According to HISS, Sr2FeAs2O6 [C2/m] has a computed energy gap between occupied and unoccupied states of 4.212 eV and a maximum local spin moment of 3.555 μB. At the PET-OMAD-S (machine-learned potential) level, a neutral sulfur vacancy (V_S) (site 6 of 6) in a sheet of Sn3TaS6Se2 (36-atom cell, from the pure elements) shows a defect formation energy of 1.56 eV. At the LDA level, a chromium-for-vanadium substitution (Cr_V) in D022 vanadium trialuminide [I4/mmm, #139] (20% Cr) shows an electronic density of states near the Fermi level (within about 0.4 eV) of 0.379 states/eV per atom, a degree of spin polarisation around EF of 13.99 %, a net spin magnetization integrated over the cell of 0.554 μB and a maximum local spin moment of 0.628 μB. According to PBEsol, a strontium-for-tungsten substitution (Sr_W) in hexagonal Rh3W [P63/mmc, #194] (1 in 6) has an electronic density of states near the Fermi level (within about 0.4 eV) of 0.704 states/eV per atom. According to HSE06, Al2GeS [I-42d] (remark: doubtful: it includes the strain energy of another functional's geometry) has a formation enthalpy of -0.48 eV/atom. According to HSE06, Bi incorporated on the Al sublattice in rhombohedral LaAlO3 (1/8 substitution) (remark: doubtful: it includes the strain energy of another functional's geometry) has a substitution energy of 9.31 eV. At the HSE06 level, cubic GaScMg [F-43m, #216] (remark: doubtful: it includes the strain energy of another functional's geometry) shows a formation enthalpy of -0.34 eV/atom. At the r²SCAN level, a neutral phosphorus vacancy (V_P) (site 2 of 2) in monoclinic KP2BiS6 [P21, #4] (40-atom cell) shows a net spin magnetization integrated over the cell of 1 μB and a maximum local spin moment of 0.454 μB. At the SG4 level, Se substituting for Mo in MoP2 [Cmc21] (1 in 12) (remark: doubtful: it includes the strain energy of another functional's geometry) shows a substitution energy of 4.47 eV. At the r²SCAN level, a cadmium-for-gold substitution (Cd_Au) (10-fold site) in tetragonal SnCu2Au2 [I4mm, #107] (1 in 10) shows a substitution energy of 0.21 eV. At the HSE06 level, orthorhombic Ca3SO5 [Imm2, #44] shows a calculated density of 2.961 g/cm^3, a ⟨dNN⟩ of 1.804 Å, a cell parameter a of 4.579 Å, a b of 12.98 Å, a lattice parameter c of 4.384 Å and an average distance between each O atom and its closest neighbour of 1.518 Å. At the BEEF-vdW level, In substituting for Zn in Y5Zn2Bi [I4/mcm] (1 in 8) (remark: doubtful: it includes the strain energy of another functional's geometry) shows a substitution energy of -0.14 eV. At the PBEsol level, a nickel-for-silicon substitution (Ni_Si) (next to 2 Si and 6 Zr) in monoclinic zirconium disilicide [C2/c, #15] (1 in 20) shows an electronic density of states near the Fermi level (within about 0.4 eV) of 0.285 states/eV per atom. According to HSE12s, the (110) face of tetragonal V3P [I-4, #82] (13.1 Å film) (remark: doubtful: it includes the strain energy of another functional's geometry) has a surface energy γ of 2.24 J/m². According to HSE06, A15 AuNb3 has an electronic density of states near the Fermi level (within about 0.4 eV) of 1.032 states/eV per atom. According to rev-vdW-DF2, a neutral Ca interstitial in Ca2Rh3NiGa4 [P-4m2] (30-atom cell, from the pure elements) (remark: doubtful: it includes the strain energy of another functional's geometry) has a defect formation energy of 3.03 eV. According to sX-LDA, a 2D slab of triclinic AlCdCl4 [P-1, #2] (1 layer) has an EA of 3.51 eV. According to HSE06, rhombohedral In3MgSr4 [R-3m, #166] has an atomic volume of 34.3 A^3/atom. According to r2SCAN+SOC, the (110) face of tetragonal Ir5Ta4Hf [P4/mmm, #123] (8.1 Å film) has a work function φ of 4.47 eV. According to r²SCAN, a neutral hafnium vacancy (V_Hf) in hexagonal ordered Hf0.5Ti0.5N [P63/mmc, #194] (32-atom cell) has an average nearest-neighbor outward relaxation at the defect site of 0.097 Å and a maximum change in position of a host atom of 0.097 Å. According to r2SCAN+D3(BJ), a bromine-for-selenium substitution (Br_Se) (6-fold site) in rhombohedral Sb2Se2Te [R3m, #160] (1 in 14) has a substitution energy of 0.11 eV. According to PBEsol, the (11-20) surface of MoAlN2 [P3m1] (6.0 Å film) has an ionisation energy of 3.91 eV. According to v2-sregTM, neutral boron in an interstitial position (B_i) in tetragonal AlNi2O4 [I41/amd, #141] (28-atom cell) has an electronic density of states near the Fermi level (within about 0.4 eV) of 0.265 states/eV per atom, a degree of spin polarisation around EF of 57.42 %, a net spin magnetization integrated over the cell of 15 μB and a maximum local spin moment of 1.603 μB. According to optB88-vdW, orthorhombic ordered ScPd4ZnIn1.5Ga0.5 [Immm, #71] has an electronic density of states near the Fermi level (within about 0.4 eV) of 0.397 states/eV per atom.